crystal, symmetry, system, method, work function φ [eV]
Sc3CuO, Cmcm, "(010) facet, outermost layer half a layer of Sc, subsurface 2 Sc", r2SCAN, 3.19
SrAuIn, Pnma, "(100) surface, ending in Sr over In", r2SCAN, 2.53
UNiGa, P-62m, "(10-10) facet, outermost layer Ga, subsurface Ni", r2SCAN, 4.18
HfIrSn, P-62m, "(11-21) facet, outermost layer Ir, subsurface Sn", r2SCAN, 4.54
ordered Ta0.2Nb0.8C, Immm, "(011) facet, outermost layer half a layer of Nb, subsurface C and Ta", r2SCAN, 3.07
NiRh2Se4, C2/m, "(100) facet, outermost layer half a layer of Ni, subsurface 2 Se", r2SCAN, 4.69
CuMg4O5, I4/mmm, "(110) facet, outermost layer CuMg4O5, subsurface CuMg4O5", r2SCAN, 3.62
Sc2Mo3Si4, Pnma, "(010) facet, outermost layer Si, subsurface Sc", r2SCAN, 4.44
ScRuSn, I4/mmm, "(105) facet, outermost layer Sn, subsurface Sc, Ru and Sn", r2SCAN, 4.03
Ti6AuGa, Pm-3, "(100) surface, ending in Ti over Ti2Au", r2SCAN, 3.38
SrAgGa, P-6m2, "(0001) surface, ending in AgGa over Sr", r2SCAN, 4.23
Y2Rh2In, Immm, "(001) surface, ending in Y over Rh2In", r2SCAN, 2.70
Y5Mg4Al, P4/mmm, "(100) facet, outermost layer 5 Y, subsurface Mg4Al", r2SCAN, 3.06
Ta12NbO33, C2, "(110) facet, outermost layer O, subsurface half a layer of O and O", r2SCAN, 7.18
LiRhIn2, Fm-3m, "(111) facet, outermost layer half a layer of Li, subsurface In", r2SCAN, 3.60
ScHf2Zr3N6, C2/m, "(131) facet, outermost layer ScHf2Zr3N6, subsurface ScHf2Zr3N6", r2SCAN, 2.04
Ca2Ni3CuSi2, P3m1, "(10-11) surface, ending in half a plane of Ni over Si", r2SCAN, 4.37
Mg17GaAl11, Cm, "(110) facet, outermost layer half a layer of Mg, subsurface 2 Mg and 2 Al", r2SCAN, 3.63
LaAgIn2, Cmcm, "(001) facet, outermost layer In, subsurface In", r2SCAN, 3.99
TiP2, Pnma, "(210) facet, outermost layer Ti, subsurface P", r2SCAN, 4.46
Li23Sr6, Fm-3m, "(111) facet, outermost layer Li, subsurface 3 Li", r2SCAN, 2.82
half-Heusler GdPtSb, -, "(100) facet, outermost layer Pt, subsurface GdSb", r2SCAN, 3.89
Sc6Rh7Al16, Fm-3m, "(110) facet, outermost layer 2 Al, subsurface 2 Sc", r2SCAN, 4.03
ZrCo2Si2, I4/mmm, "(101) facet, outermost layer Zr, subsurface Co", r2SCAN, 3.33